When Ta5Nb2 (space group I4/mmm) is calculated with PBEsol+DMFT, the calculated electronic band gap is 0.00 eV. We ran evGW0@r2SCAN on In$_{2}$Al$_{3}$As$_{2}$Sb$_{3}$ (space group Cm, monoclinic) and found that its calculated electronic band gap is 1.43 eV. When Ga$_{4}$AlBN$_{4}$Bi$_{2}$ (space group Cm, monoclinic) is calculated with HSE06, the calculated electronic band gap is 0.00 eV. When a Zn$_{3}$Sr(100) slab (space group Pmmn, orthorhombic) (thickness t = 6.4 Å) is calculated with HSE06, the calculated electronic band gap is 0.00 eV. When Sn$_{3}$AuSb (space group P2$_{1}$/c, monoclinic) is calculated with HSEsol, the calculated electronic band gap is 0.00 eV. When HfZr2STe5 (space group Cm) is calculated with HSE06+D3(BJ), the calculated electronic band gap is 0.00 eV. We ran MS0 on VTaSi (space group P4/nmm, tetragonal) and found that its calculated electronic band gap is 0.00 eV. We ran r2SCAN on Sc$_{2}$CF$_{2}$ MXene and found that its calculated electronic band gap is 1.26 eV. When Al$_{3}$Co$_{2}$Ru (space group P4/mmm, tetragonal) is calculated with HSE12, the calculated electronic band gap is 0.00 eV. When CuScCaSrO$_{6}$ (space group F$\bar{4}$3m, cubic) is calculated with MS-PBEl, the calculated electronic band gap is 0.00 eV. When SnCu$_{2}$Te$_{3}$ (space group Imm2, orthorhombic) is calculated with r2SCAN+SOC, the calculated electronic band gap is 0.00 eV. Experiment gives InSe (γ, R3m) a band gap of 1.25 eV (single crystal, 298 K, PL peak energy, exfoliated multilayer flake about 20 nm thick, photoluminescence). We ran HSE06+D3 on InSe (space group Cmcm) and found that its calculated electronic band gap is 1.27 eV.